We ran ωB97X-D3(BJ) on the gas-phase adduct of Ga(NH₂)F₂ with NH₃ preceding protonolysis to Ga(NH₂)₂F and HF (singlet) and found that its distance between the Ga and F atoms whose bond is broken in the reaction is 1.78 Å, its bond order (Mayer) of the Ga–F bond broken on going from reactants to products is 0.93, its distance between the H and N atoms whose bond is broken in the reaction is 1.02 Å, its bond order (Mayer) of the H–N bond broken on going from reactants to products is 0.97, its d(Ga–N) for the bond formed by the reaction is 2.08 Å and its Ga–N Mayer BO (bond made in the reaction) is 0.52.

When a nearest-neighbor Si_Al–V_O pair in theta-alumina [C2/m] (charge 0, spin 1/2, on the Al site with 4 O at a mean 1.77 Å and the O site with 3 Al at a mean 1.79 Å, about C1 symmetry, nucleus: O with 4 Al at 1.79 to 2.01 Å, 2.01 Å from the atom with the most spin) is calculated with PBEsol on HSE06 geometries, the isotropic ¹⁷O HFCC is -54.4 MHz, the ¹⁷O anisotropic HFCC A_aniso (A∥ = A_iso + 2A_aniso) is -4.86 MHz, the ¹⁷O quadrupole coupling constant is -1.10 MHz and the net unpaired spin inside the atomic Voronoi polyhedron is 0.047 electrons.

We ran r²SCAN on an O atom (bonded to 2 In and 1 Ga; 3.78 Å from the defect) at interstitial H (charge -1; as a hydroxyl; nearest metals Ga at 2.3 Å, Zn at 2.6 Å, Ga at 2.6 Å, In at 2.8 Å and Zn at 2.9 Å) in amorphous indium gallium zinc oxide with an atomic ratio of In:Ga:Zn = 1:4:1 (remark: such values missed their lab check; a learned potential made the glass; metals trap two of the electrons, and in HSE06 such forms are almost never as stable as charge +1; includes a lasting rearrangement of the glass) and found that its C_Q (e²qQ/h) of ¹⁷O is 4.73 MHz and its quadrupole asymmetry parameter η is 0.57.

When In migration by the vacancy mechanism in MoN [Pnma] (on Mo's site, paired with a vacancy of Mo, axes b < c < a) is calculated with PBEsol on r2SCAN geometries (remark: not checked against measurements; the perfect host can distort, which makes this less sure; a structure wasn't relaxed in its final electronic state; activation energies built on it missed their lab check), the diffusion barrier along [010] is 3.53 eV, the upper bound on the migration barrier within the (100) plane is 3.70 eV, the upper-bound activation energy for migration in three dimensions is 3.84 eV and the E_saddle,max (solute hops) − E_min (solute–vacancy pair) is 0.62 eV.

We ran PBE0-D3(BJ) on r2SCAN+rVV10 geometries on the reaction In-O + H2 → In-H + H-O of one molecule with one In-O bond in amorphous phase of InGaZnO₄ (at one 2.2 Å bond picked for a low transition state, with the attacked In bonded to 5 O, and the leaving O to 2 Zn and 2 In at angles of 103°, 104° and 105° to the bond) (remark: a learned potential made the glass) and found that its calculated Γ-point band gap of the cell before the molecule is introduced is 3.24 eV and its calculated HOMO–LUMO gap of the reactant-complex cell at Γ is 3.32 eV.

When the removal of one surface atom as MgCl2(g) on hydroxylated (111) face of MgO carrying 13.1 bridge-bonded OH groups per square nanometer, onto which 4.4 HCl per square nanometer have been adsorbed (0.92 nm² cell) is calculated with rev-vdW-DF2//r2SCAN+rVV10 (remark: not checked against measurements; a rebuilt layer, which a real surface needn't reach; an upper bound), the E_rem, lowest value among the sites found, any ligands sourced from the surface is 3.55 eV.

We ran r²SCAN on an O atom (bonded to 4 Zn; 3.72 Å from the defect) at an O vacancy (charge 0; the missing O was bonded to 2 Ga and 1 Zn; nearest metals Ga at 1.6 Å, Ga at 1.8 Å, Zn at 2.5 Å, Zn at 3.0 Å and Zn at 3.4 Å) in amorphous ternary oxide containing gallium and zinc in a mole ratio of 1 to 5 (remark: such values missed their lab check; a learned potential made the glass) and found that its C_Q (e²qQ/h) of ¹⁷O is -1.76 MHz and its quadrupole asymmetry parameter η is 0.89.

When interstitial vanadium diffusion in tantalum nitride (TaN) [P6̄m2] is calculated with optB86b-vdW on r2SCAN geometries (remark: not checked against measurements), the migration barrier within the (001) plane is 2.79 eV, the migration energy for three-dimensional diffusion is 3.20 eV and the solution energy at the highest saddle point, relative to bulk V is 12.07 eV.

When polar orthorhombic (Pca21) HfO₂ with Mg on 3.12% of the cation sites and W on 3.12% of the cation sites (stress-free, one quasi-random Hf30MgWO64 cell) is calculated with r2SCAN+rVV10, the effective coordination number of Mg is 6.3, the average length of bonds to Mg is 2.158 Å, the effective coordination number of Hf is 6.7, the average length of bonds to Hf is 2.128 Å, the effective coordination number of W is 6.4 and the average length of bonds to W is 1.973 Å.

When gaseous Ru(CO)2(NCMe) (name: (acetonitrile)dicarbonylruthenium) is calculated with ωB97M-V//ωB97X-D3(BJ) (remark: not checked against measurements), the adiabatic ionisation potential (AIP) for forming the rearranged cation is 6.29 eV.

When an ordered monolayer of the phosphonic acid C6H2F5O3P (R-PO(OH)2 → RPO3H* + ½ H2, R = pentafluorophenyl) on bare (100)-oriented TiN surface is calculated with rev-vdW-DF2 (remark: not checked against measurements; a small difference, which magnifies errors), the incremental reaction energy per added molecule (2.80 → 3.20 nm⁻², negative if exothermic) is -5.8 eV and the incremental reaction energy per added molecule (3.20 → 3.74 nm⁻², negative if exothermic) is -3.3 eV.

We ran HSE06 on the Ru_Mg defect in ZnMgO₂ [Pmc2₁] (an ordered alloy) and found that its lowest stable charge state is 0.00 e.

When AsH₃ on aminated monoclinic HfO₂(001) bearing 3.8 nm⁻² bridging NH₂ and 3.8 nm⁻² bridging OH (coverage 0.95 per nm², intact) is calculated with rev-vdW-DF2//r2SCAN+rVV10 (remark: not checked against measurements; the surface is metastable, as it has a lower form), the Ead (negative values indicate attraction to the surface) is -0.34 eV.

When the reaction cyclo[CH(SiI3)CHCHCHCH]* → cyclo[CH(SiI2)CHCHCHCH]* + I* on Ni/Si-terminated NiSi(010) (axes b < a < c) is calculated with rev-vdW-DF2 (remark: not checked against measurements; a bond is so stretched that an adsorbate may be little more than its pieces), the ΔrE for separately adsorbed species is -1.61 eV.

We ran r2SCAN+rVV10 on the reaction NH2(surface) + 1/2 Br2(g) → Br(surface) + 1/2 N2(g) + H2(g) on GaN(0001) with 75% of the surface Ga atoms terminated by NH₂ and 25% by NH₃, after replacement of 5.7 NH₂/nm² with Br (1.05 nm² cell) (remark: not checked against measurements; a rebuilt layer, which a real surface needn't reach; the polar slab has an unscreened field) and found that its average ΔE of reaction over the coverage range from zero to the present coverage is -0.49 eV.

We ran r2SCAN+rVV10 on an N atom (in C7H14HfN3; bonded to 2 C and Hf; accepting an H bond from O) of the adsorbed product of the step O-Hf(C5H5)(NMe2)2* + N2H4 → O-Hf(C5H5)(NMe2)(NHNH2)* + HNMe2 (earlier: HfCp(NMe2)3 binds at O-H and loses NMe2 as HNMe2) on α-cristobalite SiO2(101) with 4.9 single silanols per nm² (coverage 0.61 per nm²) (remark: the product may have lower forms) and found that its bonded N–C distance is 1.46 Å, its bonded N–Hf distance is 2.09 Å, its accepted H-bond length (H···acceptor, O donor) is 1.90 Å and its perpendicular height above the outermost heavy atom of the adsorbate-free substrate is 2.1 Å.